Computed values

crystal	symmetry	system	method	remark	result
GeSe2	Fdd2	(010) surface, 9.7 Å film	PBE+D3	doubtful: it includes the strain energy of another functional's geometry	surface energy 0.37 J/m2
SnGeSi4	Imm2	(100) surface, 4.0 Å film, hydrogen-capped	HSE06@PBE	-	calculated band gap 2.26 eV
WMoTe4	C2/m	-	HSE06@PBE	-	calculated smallest direct gap 1.417 eV
rhombohedral NbV₂MoO₆	R3, no. 146	-	PET-OMat-S (machine-learned potential)	doubtful: it relaxed to a cell whose proportions differ from the given one's by over 8%	volume 11.9 Å³/atom
MgZnSnGeN4	P1	-	HSE06@PBE	-	calculated band gap 2.35 eV
rhombohedral SnSi₃	R3m, no. 160	(112̄0) face, 6.1 Å slab, dangling bonds saturated with H	HSE06 hybrid DFT	-	ionization energy 5.25 eV
Cd3SSeTe	Cm	(010) surface, 8.7 Å film	AM05	-	electron affinity 3.99 eV
cubic NaLiS	F4̄3m, no. 216	-	PET-OMAD-S (machine-learned potential)	-	bulk modulus 44 GPa
monoclinic BiSb₃Se₂Te₄	Cm, no. 8	-	PBE+D3(BJ)	-	volume 30.2 Å³/atom
Li2AsPSe4	P1	-	DFT (PBE)	-	mean distance from P to its 3 nearest neighbours 2.327 Å
monoclinic ZrPtS₂Se₂	Pm, no. 6	sheet, 1 monolayer	r²SCAN+D3(BJ)	-	calculated smallest direct gap 1.137 eV
W2MoSi6	C222	-	PET-OMat-S (machine-learned potential)	without LO-TO splitting	top optical phonon 414 cm-1